First-principles data

Compound & Space group & Case & Method & Remark & Result \\
\hline
orthorhombic Ba2Y2Te3SeH2 & No. 69 & - & DD-PBE0 & - & calculated bandgap energy 1.7 eV \\
Cu5In & Cmmm & - & DFT-LDA & doubtful: it includes the strain energy of another functional's geometry & heat of formation 0.0 eV atom⁻¹ \\
langasite-type Ca3Al3Si2TaO14 & - & point defect Ge_Al, 1-in-9 replacement & r²SCAN+rVV10 & - & substitution energy 6.0 eV \\
rhombohedral InSbTe2 & No. 160 & (11-20) slab, film 8.6 angstroms in thickness & WC & - & conduction band minimum below the vacuum level 3.9 eV \\
HfSn2GeO8 & Immm & (001) surface, 10.0 Å film & r2SCAN meta-GGA & - & average nearest-neighbor distance ⟨dNN⟩ 1.933 Å; film thickness measured between the outermost atomic centers 9.454 Å; shortest interatomic distance d_min 1.828 Å \\
rhombohedral MnHgSe2 & No. 166 & (11-20) slab, film 8.4 angstroms in thickness & r2SCAN meta-GGA & - & calculated bandgap energy 0.0 eV \\
orthorhombic HfWTi2O8 & No. 65 & point defect Hf_Ti (q = 0), 24-atom host supercell, chemical potentials taken from the elemental phases & DFT (PBEsol) & - & defect formation enthalpy ΔHf -0.7 eV \\
ScNbSi & I4/mmm & neutral Si vacancy, 30-atom cell, from the pure elements & HSE06 hybrid DFT & doubtful: it includes the strain energy of another functional's geometry & defect formation enthalpy ΔHf 3.2 eV \\
monoclinic K2PdZnCdCl8 & No. 8 & - & DFT (PBEsol) & - & heat of formation -1.3 eV atom⁻¹ \\
monoclinic AgCdAlTe3 & No. 8 & point defect Sn_Al, 1-in-6 replacement & rMS-RPBEl & doubtful: it includes the strain energy of another functional's geometry & substitution energy 1.2 eV \\
orthorhombic TiVO4 & No. 51 & - & r²SCAN+rVV10 & - & total magnetic moment per atom 0.2 μB per atom \\
LiZrMn2Se6 & P-3m1 & neutral Se vacancy (next to 3 Mn), 30-atom cell, from the pure elements & rVV10 & - & defect formation enthalpy ΔHf 1.5 eV \\
hexagonal Au2Ag7 & No. 189 & - & HSE06 hybrid DFT & - & average DOS within approximately ±0.4 eV of the Fermi level 0.232 states/eV per atom \\
hexagonal PdPtAg7 & No. 174 & - & LAK & doubtful: it includes the strain energy of another functional's geometry & heat of formation 0.0 eV atom⁻¹ \\
tetragonal RuAl8 & No. 139 & (101) slab, film 14.2 angstroms in thickness & DFT-LDA & doubtful: it includes the strain energy of another functional's geometry & specific surface energy 1.3 J/m² \\
tetragonal MnCoCdSi & No. 99 & - & DFT (PBEsol) & - & heat of formation -0.2 eV atom⁻¹ \\
tetragonal Pd7SnSb2 & No. 139 & point defect V_Pd (q = 0) (8-fold site), cell size N_atoms = 30 & DFT (PBEsol) & - & average DOS within approximately ±0.4 eV of the Fermi level 0.357 states/eV per atom \\
orthorhombic V2Fe3Pt3 & No. 47 & point defect v_Fe (q = 0) (site 3 of 3), 32-atom host supercell, chemical potentials taken from the elemental phases & PET-OMat-S (machine-learned potential) & - & defect formation enthalpy ΔHf 1.5 eV \\
monoclinic BaMnGa2Ge & No. 10 & - & TASK & - & average DOS within approximately ±0.4 eV of the Fermi level 0.353 states/eV per atom \\
Ag4Cu4PO5 & P2/c & middle pair & r²SCAN+D3(BJ)-ATM & doubtful: the cells may be in different spin or electronic states, so their differences needn't come from the stated change & average DOS within approximately ±0.4 eV of the Fermi level 0.298 states/eV per atom; pair association energy (negative favors association) -0.139 eV \\
tetragonal Cs5HBr4 & No. 139 & - & mBEEF & - & calculated smallest valence-to-conduction band gap at the same k-point 3.587 eV \\
monoclinic ordered In0.75Al0.25Sb0.375P0.375As0.25 & No. 8 & - & HSE06 hybrid DFT & doubtful: it includes the strain energy of another functional's geometry & mixing enthalpy with respect to Amm2 In3AlP3As and Amm2 In3AlSb3As 47.02 meV per atom \\
triclinic BaSi7P10 & No. 1 & point defect Te_P (site 3 of 10), 1-in-20 replacement & HSE06 hybrid DFT & - & calculated largest energy gap near the Fermi level 1.219 eV; calculated electronic gap between occupied and empty levels 0.000 eV \\
La3Au4Sn2 & C2/m & (010) surface, 7.0 Å film & PET-OMat-S (machine-learned potential) & - & specific surface energy 0.9 J/m² \\